Computed values

With r2SCAN meta-GGA, we obtain for Al2IrHf6 (P-62m) a Vzz(Ir) of 50.6 ×10²¹ V/m², an Ir quadrupolar asymmetry parameter ηQ of 0.00, a magnitude of CQ(Ir) of 999 MHz and a highest ν_NQR(Ir) of 499 MHz.
Calculations on AuPtY (Cmcm) with r2SCAN meta-GGA yield a Vzz(Pt) of 27.0 ×10²¹ V/m², a Pt quadrupolar asymmetry parameter ηQ of 0.99, a Vzz(Au) of -17.7 ×10²¹ V/m² and an Au quadrupolar asymmetry parameter ηQ of 0.05.
With r2SCAN+rVV10, we obtain for FrAuSiS3 (C2/m) a Vzz(Au) of -58.1 ×10²¹ V/m², an Au quadrupolar asymmetry parameter ηQ of 0.02, a magnitude of CQ(Au) of 768 MHz and a highest ν_NQR(Au) of 384 MHz.
With r2SCAN meta-GGA, we obtain for Ir2DyB2 (Fddd) a Vzz(Ir) of 25.0 ×10²¹ V/m², an Ir quadrupolar asymmetry parameter ηQ of 0.04, a magnitude of CQ(Ir) of 492 MHz and a highest ν_NQR(Ir) of 246 MHz.